O vacancy with 2 N in place of 2 O beside it near the interface of amorphous HfO₂ on amorphous In₃GaZn₂O₈, 0.1 Å into the amorphous HfO2 from interface 1
functional: HISS
remark: one site in one model; a lower state of another sort isn't counted; a lower structure may be missing; involves a charge at which two N have bonded as N2 or its anion; the defect moves or rebonds away from this site; not checked against measurements
ΔE_pass vs. gas-phase N₂ and O₂ molecules, negative if exothermic, E_F at the mid-gap of a-In₃GaZn₂O₈: 6.44 eV

O vacancy with 2 N in place of 2 O beside it near the interface of amorphous SiO₂ on amorphous InGaZnO₄, 1.6 Å into the amorphous SiO2 from interface 1
functional: r2SCAN
remark: one site in one model; includes a wider rearrangement of the stack; not checked against measurements
ΔE_pass vs. gas-phase N₂ and O₂ molecules, negative if exothermic, E_F at the mid-gap of a-InGaZnO₄: 8.79 eV